Simulation summary

Q: What does r²SCAN+rVV10 give for the reaction HfCp(NMe2)3 → Hf(C5H5)(NMe2)2* + NMe2* (HfCp(NMe2)3 = (cyclopentadienyl)tris(dimethylamido)hafnium) at a full inhibitor layer of 2,2,6,6-tetramethyl-3,5-heptanedione (enol) (bound by Hthd → C11H19O2* + ½ H2; 1.3 per nm²) on W (110), bare (1.48 nm² supercell) (remark: not checked against measurements; from a constrained structure, not a true saddle; the inhibitors move aside, over an unknown barrier)?
A: The TS energy relative to separated reactants is 2.58 eV, the activation energy Ea referenced to the adsorbed state is 3.37 eV and the ΔE‡ shift of the TS level by the inhibitor (inhibited − uninhibited, best site on each) is 5.55 eV.

Task: estimate the r²SCAN-D4//ωB97X-D3(BJ) result for the gas-phase dissociation dmae → (CH3)2NCH2CH2 + O (parent molecule: 2-dimethylaminoethoxyl radical) (remark: not checked against measurements).
Answer: ΔE_diss(0 K) 4.21 eV

Task: estimate the DD-PBE0 on HSE06 geometries result for the Sc interstitial (Sc(i)) in Si (charge 0, spin 3/2, about Td symmetry, nucleus: Si with 4 Si at 2.35 to 2.36 Å, 8.06 Å from the atom with the most spin, mean of 24 alike) (remark: the ground state is unsure; sensitive to the k-mesh).
Answer: integrated spin magnetization in the atom's Voronoi volume 0.007 electrons

Q: What does r²SCAN with HSE06 band edges give for a Si-for-Li substitution (Si(Li)) in ferroelectric NbLiO3 (space group #161) (remark: a further charge may be stable)?
A: The maximum stable charge state is 3 e and the minimum stable charge state is 1 e.

Q: What does ωB97X-D3(BJ) give for the gas-phase insertion pathway from MoOF4 + SiF2 to MoO(SiF3)F3?
A: The distance in the product between the formerly bonded Mo and F atoms is 3.34 Å, the BO_Mayer(Mo–F) of the broken bond in the product is 0.02, the length of the new molybdenum–silicon bond in the reaction product is 2.54 Å, the MBO of the newly formed Mo–Si bond in the product is 0.89, the length of the new silicon–fluorine bond in the reaction product is 1.58 Å and the MBO of the newly formed Si–F bond in the product is 1.17.

Q: What does r²SCAN+rVV10 with HSE06 band edges give for the Li interstitial (Li(i)) in alpha-As2Te3 (remark: a lower state may be missing; this method missed its lab check)?
A: The maximum stable charge state is 1 e and the minimum stable charge state is 0.00 e.

Q: What does r²SCAN+rVV10 give for a surface Al atom (bonded to 3 O, and to Cl of the adsorbate; 0.5 Å above the adsorbate-free surface's top heavy atom) beside reacted SiMeCl3 (split into CH3Cl2Si (on Al and O) and Cl (on Al)) on clean α-Al2O3(0001) slab (surface coverage 0.73 nm⁻²) (remark: other products may be lower)?
A: The minimum bond distance r_min(Al–O) is 1.74 Å, the maximum bond distance r_max(Al–O) is 1.77 Å and the d(Al–Cl_ads) is 2.14 Å.

Q: What does HSE06 on r²SCAN geometries give for a Ga atom (bonded to 5 O at 1.89 to 2.06 Å) in amorphous InGaZnO4 (cooled at 270 K/ps) (defect-free, quenched sample 2) (remark: such values missed their lab check; a learned potential made the glass)?
A: The ⁷¹Ga C_Q is -21.7 MHz.